DFT results

SnGe in P21, (100) surface, 12.6 Å film, hydrogen-capped by HSE06 => ionization potential (IP) 5.0 eV
In2Al2PAs3 in P3m1, (11-20) surface, 10.3 Å film by HSE06 => ionization potential (IP) 5.5 eV
HfS9SeSn4, neutral V_S (site 2 of 9) in a sheet, 30-atom supercell by N12-SX => ionization potential (IP) 5.8 eV
BiCsHIn in P3m1, (11-20) surface, 7.1 Å slab by AM05 => ionization potential (IP) 3.2 eV
HfSSe in P2_1/m, 2D sheet, 1L by HSE06+D3(BJ) => ionization potential (IP) 6.4 eV
As2LaLi3, (10-10) slab, roughly 11 angstroms thick by PBEsol+D3 => ionization potential (IP) 3.9 eV
AcOH in F-43m, (110) surface, 4.1 Å film by TM => ionization potential (IP) 4.3 eV
BaInTaO5 in C2/c, (110) surface, 11.0 Å film by r²SCAN+D3(BJ)-ATM => ionization potential (IP) 5.5 eV
Y2CF2 in P-3m1, (11-20) surface, 10.9 Å film by r2SCAN => ionization potential (IP) 3.1 eV
BaO4W in P2_1/m, (001) surface, 14.6 Å slab by SOGGA (remark: doubtful: the result may owe much to the strain of another method's geometry) => ionization potential (IP) 5.8 eV
BaMgGe in P213, (110) surface, 5.1 Å film by PBEsol => ionization potential (IP) 2.6 eV
Ga2SSi in I-42d, (110) surface, 5.9 Å slab by PBEsol+D3(BJ) => ionization potential (IP) 5.1 eV
AsBa3Na3Sb2, (10-10) slab, about 7 Å thick, orientation given in the ordered crystal's axes, with strontium in place of the outermost barium by HSE06 => ionization potential (IP) 3.5 eV
RbS4TlY2 in P-6m2, (11-20) surface, 8.0 Å slab by HISS => ionization potential (IP) 5.2 eV
AsBaCu in I4_1md, (110) surface, 9.4 Å slab by PBEsol => ionization potential (IP) 3.3 eV
GaAl2BP4 in P3m1, (11-20) surface, 3.7 Å film by PBEsol => ionization potential (IP) 5.3 eV
Ge9C, (010) film, about 8 Å thick by r2SCAN => ionization potential (IP) 4.8 eV
HfZr2Se2Te4 in Cm, sheet, 1 layer by r²SCAN+D3(BJ) => ionization potential (IP) 4.9 eV
AsCuMg in P3m1, (11-20) surface, 8.2 Å slab by PBEsol => ionization potential (IP) 4.1 eV
CuS4SrTa in P2_1/m, (010) surface, 8.3 Å slab by r2SCAN => ionization potential (IP) 5.8 eV
Sr4BiTe2Br in I4/mmm, (100) surface, 6.6 Å film by AM05 => ionization potential (IP) 3.6 eV
GeTe, 2D sheet by rev-vdW-DF2 => ionization potential (IP) 4.8 eV
AsBiGa2 in I-42d, (110) surface, 10.6 Å slab by EV93 => ionization potential (IP) 4.1 eV
LuNbO4 in C2/m, (001) surface, 20.2 Å slab by PBEsol => ionization potential (IP) 7.4 eV
Hf3S5Te in P31m, 2D sheet, 4-layer slab by HSE12 (remark: doubtful) => ionization potential (IP) 6.4 eV
Sr2MnTeO6 in I4/m, (100) surface, 5.6 Å film by HSE06 (remark: not the ground state) => ionization potential (IP) 6.1 eV
RbScS2 in R-3m, (11-20) surface, 9.5 Å film by TASK => ionization potential (IP) 4.2 eV
Hf3S3Se5Ti in Pm, 2D sheet, 1L by r²SCAN+D3(BJ) => ionization potential (IP) 5.9 eV
CaO5Se2 in C2/c, (001) surface, 5.4 Å slab by PBEsol => ionization potential (IP) 6.5 eV
In6PSb5 in C2, (100) surface, 20.4 Å slab by HSE06 => ionization potential (IP) 4.9 eV
BaI4 in P-1, (100) surface, 11.5 Å slab by HLE17 => ionization potential (IP) 7.3 eV
Sr3Cu2O5 in Immm, (010) surface, 5.9 Å film by vdW-DF-cx => ionization potential (IP) 3.2 eV